Calculated properties

[r2SCAN, of the electrons alone, at long wavelengths] trigonal Zn2Sc3In5Sn2O18 (space group No. 143): refractive index = 2.080, birefringence = 0.052
[r2SCAN, of the electrons alone, at long wavelengths] monoclinic MgZrTa2O8 (space group No. 15): refractive index = 2.111, birefringence = 0.099